Y6ScInN8 (P2/m)
functional: r2SCAN-L
energy at which optical absorption first reaches 10 per micrometre: 1.621 eV
R at 589 nm: 28.92 %
589 nm refractive index: 3.090
extinction coefficient κ (λ = 589 nm): 0.813
193 nm refractive index: 2.394
extinction coefficient κ (λ = 193 nm): 1.440

rubidium copper silver selenide (RbCuAg2Se2) (C2/m)
functional: DFT-PBEsol
directional harmonic mean hole mass ⟨1/m_h*⟩⁻¹: 0.521 m₀
VRH shear modulus G: 9.07 GPa
aggregate Young's modulus Y (VRH): 22.67 GPa
Poisson's ratio (Hill): 0.249
longitudinal acoustic velocity (polycrystalline average): 2.321 km/s